HfTa₂Ge₆(0 0 1) surface (C222, orthorhombic), 13.7 Å thick
functional: DFT-r2SCAN
work function: 4.27 eV

molybdenum(IV) telluride, neutral Mo_Te center in a sheet, 36 atoms/cell
functional: DFT-PBEsol
calculated widest gap near the Fermi level: 0.631 eV
calculated gap between filled and empty levels: 0.190 eV

NaScAg2As2 (P-62m)
functional: DFT (LDA)
remark: doubtful: it includes the strain energy of another functional's geometry
formation energy: -0.53 eV/atom

Y₃Al₂InN₆ (P31m, trigonal), neutral Nᵢ center, 36-atom host supercell, chemical potentials taken from the elemental phases
functional: DFT-PBEsol
formation energy: 1.32 eV

InPbTe₂(1 1 0) surface (P4/mmm, tetragonal), 12.6 Å thick
functional: DFT-PBEsol
remark: doubtful
density of states within about 0.2 eV of the Fermi level: 0.352 states/eV per atom

TaAs (I41md), Sn substituting for As, 1 in 18
functional: SevenNet-0 (machine-learned potential)
substitution energy: 1.62 eV

tetragonal zircon BiVO4 (I41/amd), (110) surface, 10.5 Å film
functional: DFT-r2SCAN
calculated band gap: 2.82 eV

Ti₂GeSi₃ (C2, monoclinic)
functional: DFT-PBEsol
lattice constant a: 4.814 Å
lattice constant b: 8.274 Å
lattice constant c: 4.910 Å
density: 4.921 g/cm³
mean distance to the nearest neighbour: 2.545 Å
mean distance from Si to its 10 nearest neighbours: 2.680 Å

orthorhombic barium dichloride(0 1 0) surface (Pnma, orthorhombic), 7.0 Å thick
functional: DFT-r2SCAN
ionization potential: 7.30 eV

HfNbS₄ (P3̄m1, trigonal), neutral V_Nb center, 24 atoms/cell
functional: PBE+D3(BJ)
mean outward shift of the defect site's first shell of neighbours: -0.019 Å
largest shift of a host atom: 0.181 Å

Sc₃InAlN₅ (Imm2, orthorhombic)
functional: revTPSS
remark: doubtful: it includes the strain energy of another functional's geometry
formation energy: -1.33 eV/atom

wurtzite magnesium monoxide, In_Mg center, site fraction 1/18
functional: DFT-PBE
substitution energy: 3.91 eV